Computed values

HSE run on Cs2Pd(BrO3)6 (R-3, no. 148) finished: calculated minimum vertical gap between the valence and conduction bands = 3.48 eV
HSE06+D3 run on ordered Hg0.75Cd0.25Se (Pmn2_1, no. 31) finished: calculated minimum vertical gap between the valence and conduction bands = 0.34 eV, calculated band gap including spin-orbit coupling = 0.22 eV, density ρ = 7.62 g cm⁻³, energy relative to competing phases = 8 meV per atom
HSE run on NaMgP (P4/nmm, no. 129) finished: calculated minimum vertical gap between the valence and conduction bands = 2.42 eV
r²SCAN+U+rVV10 run on CaMnCl4 (P2/c, no. 13) finished: calculated minimum vertical gap between the valence and conduction bands = 4.65 eV
HSE run on NaBi5O8 (P-1) finished: calculated minimum vertical gap between the valence and conduction bands = 3.24 eV, calculated band gap including spin-orbit coupling = 3.19 eV
r²SCANh run on RbTlSe3 (P21/c) finished: calculated minimum vertical gap between the valence and conduction bands = 1.77 eV, calculated band gap including spin-orbit coupling = 1.74 eV, density ρ = 4.78 g cm⁻³, energy relative to competing phases = 42 meV per atom
HSE run on Ca4Al6CrO16 (I-4) finished: calculated minimum vertical gap between the valence and conduction bands = 4.26 eV
HSE run on BaAl2Te4 (P4/nbm, no. 125) finished: calculated minimum vertical gap between the valence and conduction bands = 2.26 eV
r²SCAN run on Zn3WO6 (R3, no. 146) finished: calculated minimum vertical gap between the valence and conduction bands = 2.97 eV
HSE run on HgAl2S4 (I-4) finished: calculated minimum vertical gap between the valence and conduction bands = 3.25 eV, calculated band gap including spin-orbit coupling = 3.15 eV, density ρ = 3.98 g cm⁻³, energy relative to competing phases = -33 meV per atom; vs experiment: density 4.11 g/cm³ (tetragonal, chalcopyrite type, X-ray density)
HSE run on LaBiOSe2 (P4/nmm) finished: calculated minimum vertical gap between the valence and conduction bands = 1.03 eV, calculated band gap including spin-orbit coupling = 0.44 eV
HSE run on Tl2SnO3 (Pnma, no. 62) finished: calculated minimum vertical gap between the valence and conduction bands = 1.96 eV, calculated band gap including spin-orbit coupling = 1.68 eV
HSE run on calcium ferrite-type CaAl2O4 finished: calculated minimum vertical gap between the valence and conduction bands = 6.76 eV, density ρ = 4.00 g cm⁻³, energy relative to competing phases = 45 meV per atom; vs experiment: CaAl2O4 (P21/c): density 2.98 g/cm³ (printed as relative density)
r²SCAN run on Cu2HgIn2S5 (C222_1, no. 20) finished: calculated minimum vertical gap between the valence and conduction bands = 0.17 eV
r²SCANh run on Ag2SnSe2S (Cmc2_1, no. 36) finished: calculated minimum vertical gap between the valence and conduction bands = 0.92 eV, density ρ = 5.47 g cm⁻³, energy relative to competing phases = 13 meV per atom
HSE run on Sr3GeS4 (Pmn21) finished: calculated minimum vertical gap between the valence and conduction bands = 2.77 eV, calculated band gap including spin-orbit coupling = 2.76 eV